Computed values

| formula | space group | system | functional | remark | formation energy per atom [eV per atom] |
|---|---|---|---|---|---|
| Cu2CdSnTe4 | Aem2 | - | HSE06 | doubtful: it includes the strain energy of another functional's geometry | -0.27 |
| cobalt nickel aluminum silicide CoNiAlSi<sub>2</sub> | Pm | - | SevenNet-0 (machine-learned potential) | - | -0.52 |
| Pd3Al | Fm-3m | - | HSE06 | doubtful: it includes the strain energy of another functional's geometry | -0.75 |
| Mn-Cu-Hg compound MnCu<sub>4</sub>Hg<sub>5</sub> | P4/mmm | - | PBEsol | - | 0.16 |
| Cd<sub>4</sub>As<sub>3</sub>P<sub>5</sub> | P1 | - | r²SCAN | - | -0.16 |
| GaSeS | Pmna | - | HSE06 | - | -0.54 |
| Sc2CrCo3 | R-3m | - | HSE06 | - | 0.23 |
| Ba2Sr2SiGe | P-4m2 | - | vdW-DF-C09 | - | -0.50 |
| Ba<sub>2</sub>PbGeO<sub>6</sub> | P4/mmm | - | optB86b-vdW | - | -2.13 |
| VWB4 | Pmmm | - | LDA | doubtful: it includes the strain energy of another functional's geometry | -0.47 |
| BaRhIrSi2 | I-4m2 | - | LDA | doubtful: it includes the strain energy of another functional's geometry | -0.83 |
| Cr-Pb compound Cr<sub>7</sub>Pb | I4/mmm | - | SOGGA | doubtful: it includes the strain energy of another functional's geometry | 0.34 |
| strontium titanium platinum oxide Sr<sub>2</sub>TiPtO<sub>6</sub> | P4/mcc | - | optB88-vdW | doubtful: it includes the strain energy of another functional's geometry | -2.69 |
| K<sub>3</sub>Tl<sub>3</sub>H<sub>4</sub>F<sub>2</sub> | C2 | - | r²SCAN | - | -0.76 |
| Zr-Ta-Co-Ni compound ZrTaCoNi<sub>3</sub> | Cm | Cm configuration, 42% heteroatomic pairs | r²SCAN | - | -0.23 |
| Ta-Pd-Sn compound Ta<sub>6</sub>PdSn | P3 | - | HSE06 | - | -0.13 |
| Cr3FeCo4 | I4/mmm | - | r²SCAN | doubtful: the cell isn't fully relaxed | 0.24 |
| vanadium ruthenium iridium silicide VRuIrSi<sub>3</sub> | Pmm2 | - | MACE-MPA-0 (machine-learned potential) | - | -0.41 |
| Ca-Cd-Pb compound Ca<sub>4</sub>CdPb<sub>2</sub> | R-3m | - | LDA | doubtful: it includes the strain energy of another functional's geometry | -0.58 |
| Gd-Zr-Al-Sn compound Gd<sub>3</sub>Zr<sub>2</sub>AlSn<sub>3</sub> | P6<sub>3</sub>/mcm | - | PBE+U | - | -0.54 |
| HfMo2O8 | P-3m1 | - | rVV10 | doubtful: it relaxed to a cell whose proportions differ from the given one's by over 8% | -2.54 |
| Sb<sub>2</sub>Ga<sub>2</sub>SSe<sub>5</sub> | P-3m1 | - | r2SCAN+D3(BJ) | - | -0.40 |
| scandium titanium tin nitride ScTiSnN | P-3m1 | - | PET-MAD-S 1.6 (machine-learned potential) | - | -1.31 |
| potassium zirconium oxide K<sub>2</sub>Zr<sub>2</sub>O<sub>5</sub> | C2/m | - | r²SCAN | - | -3.03 |